amorphous-phase InGaZnO4, In atom (bonded to 5 O at 2.06 to 2.21 Å), defect-free, melt-quenched sample 4
functional: HSE06 on r2SCAN geometries
remark: such values missed their lab check, which had only other elements; a learned potential made the glass
¹¹⁵In C_Q: -135 MHz

bixbyite Y2O3, interstitial Ge (Ge_i) diffusion, path: the lowest for long-range travel, charge +4
functional: DFT-PBEsol
remark: not checked against measurements
migration energy barrier: 1.80 eV
ΔV_m (> 0 if the migration barrier rises under compression): -5.8 Å3
biaxial strain sensitivity of the activation energy for migration, (001) plane, tension positive, signed minimum over orientations: -79 meV/%
highest slope of migration energy vs. tensile biaxial strain in the (001) plane among hop orientations: 145 meV/%
(∂E_m/∂ε)_min over orientations, uniaxial stress along [110], tension positive: -105 meV/%
maximum strain derivative of the migration barrier over orientations, uniaxial stress along [110] (tensile strain positive): 117 meV/%

Ru at the coincidence interface of Cu(111) with Ru(0001), area per solute 0.72 nm², surface cell ratio 13:12, relative rotation 16.1°, residual Ru strain -2.7% / -2.7%
functional: DFT (r2SCAN)
remark: this method missed its lab check; an idealized interface, with no sites tried inside the Ru; the conductor would break within itself first
solute-induced change in the work of separation per solute atom in the Rice-Wang model, solute on the Ru side after fracture (negative = embrittling): 0.96 eV
segregation-induced change in ideal work of fracture per unit area, solute ending up on the Ru fracture surface: 0.21 J/m²

Al adatom on the Al-terminated D0_22 Al3Hf(112) surface, surface atoms repositioned to the most stable arrangement identified in the cell of the ideal termination
functional: r2SCAN + transition-state theory with r2SCAN vibrations
remark: this method missed its lab check on pure metals' adatoms; uses lower magnetic states in which it wasn't relaxed
decimal logarithm of the defect diffusivity in cm²/s for surface migration across [11-1] at 300 °C: -8.8
log10 of the mass-transfer surface diffusivity δ_s·D_s in cm^3/s across [11-1] at 100 °C, stoichiometric composition: -27.5
log10 of the mass-transfer surface diffusivity δ_s·D_s in cm^3/s across [11-1] at 300 °C, stoichiometric composition: -21.1
log10 of the mass-transfer surface diffusivity δ_s·D_s in cm^3/s across [11-1] at 400 °C, stoichiometric composition: -19.3

Ni2Si (space group Pnma), O atoms randomly occupying interstitial sites, defect-to-lattice-site ratio 3.1:100
functional: r2SCAN on PBEsol geometries
approximate relative contribution of silicon to the PDOS at E_F: 7 %
approximate relative contribution of nickel to the PDOS at E_F: 92 %
approximate relative contribution of oxygen to the PDOS at E_F: 1 %

TiN (100), bare, reaction MoO2Cl2 → MoO2Cl2* (between the inhibitors) at a full inhibitor layer of acetylacetone (enol) (bound by Hacac → C5H7O2* + ½ H2; 3.4 per nm²), less one molecule per cell,, cell footprint 1.78 nm², gas pressure set to 10 Pa
functional: transition-state theory on r2SCAN+rVV10
remark: not checked against measurements; from a constrained structure, not a true saddle; the adsorbed precursor is ionized, so this holds only at about one per cell; the top may be a constrained point on the way into the layer; with estimated vibrations
log10 of the site-normalised net rate (s⁻¹) at 250 °C, parallel reactions not considered: 4.2
log10 of the site-normalised net rate (s⁻¹) at 400 °C, parallel reactions not considered: 4.2
log10 of the site-normalised net rate (s⁻¹) at 550 °C, parallel reactions not considered: 4.1

hydroxylated α-Al2O3(0001), with 15.3 bridging OH per nm², ordered monolayer of the aminosilane C12H29NSi (O-H* + R-SiMe2(NMe2) → O-SiMe2R* + HNMe2, R = octyl), 2.04 molecules per nm², 2 per cell
functional: BEEF-vdW on rev-vdW-DF2 geometries
remark: this kind of calculation missed its lab check; such changes were mostly too negative
work function shift ΔΦ on coating (vacuum-level step, excluding band bending): 0.63 eV

oxidation of the Si–H bond in the SiGe cluster model SiH(GeH3)2–H by H2O2 in aqueous solution, multistep oxidation in 1 M etchant with 3 extra explicit solvent waters
functional: LC-ωPBE-D3(BJ)/SMD//B3LYP-D4
remark: this method missed its lab check
Gibbs free energy of the reactant complex relative to the separated reactants at 25 °C: 26.8 kJ mol⁻¹
ΔG_IM relative to the sum of the isolated reactants (adduct intermediate, T = 25 °C): 109.4 kJ mol⁻¹
relative Gibbs energy of TS2 at 25 °C (forming H–O, breaking Si–H and O–O, separated reactants = 0): 166.0 kJ mol⁻¹
ΔG_PC relative to isolated reactants (T = 25 °C): -392.6 kJ mol⁻¹

neutral Mn atom interacting with a neutral Tc atom in vacuum, lowest electronic state found, relative to the separated-atom limit
functional: scalar-relativistic r2SCAN
remark: not checked against measurements; r2SCAN's free Tc atom has a configuration that isn't the lowest in CCSD(T)
V(r = 1.5 Å): 3.483 eV
V(r = 1.6 Å): 1.113 eV
V(r = 1.8 Å): -0.271 eV
V(r = 2 Å): -1.125 eV

reaction Mo(CH2CHCH2)Cp(CO)2* → MoCp(CO)2* + CH2CHCH2* on Mo(110) precovered with 11.4 H per nm², surface cell area 1.75 nm²
functional: rev-vdW-DF2
remark: this method missed its lab check on clean surfaces' barriers; the path may rise further; only an estimate, as no saddle converged
apparent activation energy relative to the gas-phase reactant: -3.14 eV

aqueous [Co(NCS)(H2O)5]⁺ ion, octahedral, quartet, ligand bound by 1 N; ligand, in any protonation state: thiocyanate
functional: B3LYP-D4/C-PCM with 12 explicit outer waters
average Co–N(ligand) bond length: 2.044 Å
average cobalt–water bond length: 2.157 Å
number of H-bonds donated by the solute to the outer waters: 10
number of H-bonds accepted from outer-shell waters: 5

Σ31 (651)[-111] symmetric tilt grain boundary in CsCl-type IrAl
functional: DFT (r2SCAN)
minimum Al-Al distance: 2.70 Å
nearest-neighbor Al-Ir distance (shortest): 2.42 Å
minimum Ir-Ir distance: 2.78 Å

gas-phase reaction Al(Me-amd)I2 → Al(CH3NC(CH3)NCH2)I2 + H, Me-amd: N,N'-dimethylacetamidinate
functional: r2SCAN-D4//PBE0-D3(BJ)
remark: not checked against measurements
ΔH_rxn at 298 K: 348.0 kJ mol⁻¹

e + TaBr → Ta+ + Br- + e (ion-pair production, gas phase)
functional: r2SCAN-D4//ωB97X-D3(BJ)
remark: not checked against measurements; includes a large, rough spin-orbit shift; a ground state's spin is unsure; an atom's spin-orbit lowering may be too small
minimum energy thermochemically required for the reaction at 0 K: 7.68 eV

gaseous WHF2, name: difluorohydridotungsten
functional: ωB97M-V//ωB97X-D3(BJ)
remark: a ground state's spin is unsure
W 5d AO contribution to the ionized MO (vertical ionization): 80 %
F 2p AO contribution to the ionized MO (vertical ionization): 16 %
r_rms of the orbital vacated on vertical ionisation: 1.3 Å

vacancy-compensated Ca-doped Pca2₁ Hf0.5Zr0.5O2, Ca on 3.12% of cation sites and vacancies on 1.56% of O sites, (111) epitaxial film, biaxial strain of 0%, alloy modelled by one Zr16Hf15CaO63 SQS, spatially uniform switching via a tetragonal structure
functional: DFT-PBEsol
remark: the same calculation in r2SCAN+rVV10 missed its lab check; real films switch at far lower fields
intrinsic switching field from the maximum slope of the energy path, forward: 10.0 MV/cm
intrinsic E_c from the steepest slope of the path (backward): 9.0 MV/cm

gas-phase reaction AlMe2(iPr) → AlMe2 + iPr
functional: r2SCAN-D4//PBE0-D3(BJ)
remark: not checked against measurements
bond dissociation energy at 298 K (as an enthalpy): 267.9 kJ mol⁻¹

pristine (-111) facet of m-HfO2, F atom (bonded to S; one of 5 alike) of intact adsorbed SF6, areal coverage of 0.76 per square nanometer
functional: r2SCAN on r2SCAN+rVV10 geometries
Bader charge on F in the ground state: -0.67 e
CLS_max − CLS_min for F 1s over like atoms (initial state): 0.14 eV

all-amorphous HfO2-on-SiO2 stack, model's 2 O atoms bonded to two Hf in the amorphous HfO2 in a stack
functional: PBEsol on HSE06 geometries
remark: atoms' shifts narrowly missed their lab check; one small model of the interface
average O 1s binding-energy shift in the initial-state approximation, referenced to the mean of the oxygen atoms inside the amorphous HfO2: -0.42 eV
lowest initial-state shift ΔE_B of the O 1s level relative to its mean in the interior of the amorphous HfO2: -0.62 eV
maximum initial-state O 1s XPS chemical shift, measured from the mean peak position inside the amorphous HfO2: -0.21 eV

HfZrO4 (space group Pc), vacancy-Al pair (Vac_O–Al_Hf), polar orthorhombic phase, Hf and Zr in alternate (001) planes, charge 0, spin 1/2, on the O site with 2 Hf and 2 Zr at a mean 2.19 Å, about C1 symmetry, nucleus: Hf with 7 O at 2.07 to 2.25 Å, 3.77 Å from the atom with the most spin
functional: r2SCAN on HSE06 geometries
∫(ρ↑ − ρ↓) dV over the atom's Voronoi cell: 0.005 electrons

gaseous ZrOI, name: iodooxozirconium
functional: PBE0-D3(BJ)//ωB97X-D3(BJ)
remark: not checked against measurements
first vertical ionization energy: 7.12 eV
adiabatic IP: 7.07 eV
EA_adiab: 1.56 eV

the gas-phase reaction Al(CH3CH(CH2)CH3)2(acac) → Al(CH3C(O)CHC(CH2)O)(CH3CH(CH2)CH3) + CH3CH(CH3)CH3, acac: acetylacetonate
functional: r2SCAN+rVV10//PBE0-D3(BJ)
remark: not checked against measurements
ΔH_rxn at 298 K: 100.0 kJ mol⁻¹

amorphous oxide of In and Ga in the atomic ratio 1:5, Ga atom (bonded to 6 O; 2.82 Å from the defect) at interstitial H (charge +1; as a hydroxyl; nearest metals Ga at 2.3 Å, Ga at 2.4 Å, Ga at 2.5 Å, Ga at 2.8 Å and Ga at 3.4 Å)
functional: DFT (r2SCAN)
remark: not checked against measurements; a learned potential made the glass; includes a lasting rearrangement of the glass; without the cell's charged background, about 0.2 eV higher per unit of positive charge; with the core hole its sign may differ
initial-state ΔBE(Ga 1s) vs. the Ga mean in the defect-free film: -0.39 eV
initial-state ΔBE(Ga 1s) vs. the same atom without the defect: 0.02 eV

α-cristobalite SiO2(101) with 4.9 single Si-OH groups per nm², reaction O-SiMe3* + H2O → O-H* + SiMe3(OH) (inhibitor's displacement; following O-H* + SiMe3(NMe2) → O-SiMe3* + HNMe2; the grafted Si is bonded to one O of the surface), 1.63 nm² surface cell
functional: rev-vdW-DF2//r2SCAN+rVV10
remark: not checked against measurements
E_a from the adsorbed state: 1.64 eV
ΔE_TS with reactants at infinite separation as reference: 1.01 eV
activation energy of the reverse reaction starting from the adsorbed products: 1.40 eV